DFT results

compound  symmetry  system  functional  median mean free path (MFP) of heat-conducting phonons [nm]  median group velocity of heat-carrying phonons [km s⁻¹]  median heat-carrier lifetime [ps]
Sr3N2  R-3, No. 148  for T = 300 K  r2SCAN  27  2.4  11
BaAs2P  C2/m, No. 12  for T = 600 K  r2SCAN+rVV10  13  2.0  5.6
GdNbO4  P2/c, No. 13  for T = 300 K  r2SCAN  30  3.0  9.5
Ba2CrWO6  I4/mmm  at 300 K  r2SCAN+U  17  2.8  6.8
LaPaN2Te  I4mm  at 300 K  r2SCAN  17  2.3  8.9
α-WSi2  -  for T = 300 K  r2SCAN  68  3.6  18
Sr2ScGaSe5  Cmc21, No. 36  for T = 300 K  r2SCAN+rVV10  20  1.9  9.3
Bi2Se2S  R-3m  at 600 K  r2SCAN+rVV10  18  1.6  10
MnGeN2  Pna21, No. 33  for T = 600 K  r2SCAN  97  3.4  27
P  P-3m1  at 600 K  r2SCAN+rVV10  50  4.2  9.6
chalcopyrite MgSnP2  -  for T = 600 K  r2SCAN  110  2.6  37
NaGe3P3  Pmc21, No. 26  for T = 300 K  r2SCAN  28  2.3  11
Zn3GaRhO6  R3m, No. 160  for T = 300 K  r2SCAN  71  3.2  24
CuMgCoO4  Imma, No. 74  for T = 300 K  r2SCAN+U  180  4.2  37
inverse spinel CuFe2O4  Imma  at 600 K  r2SCAN+U  40  3.4  9.3
Sr6YMn(BO3)6  P-1, No. 2  for T = 300 K  r2SCAN+U  23  2.9  5.2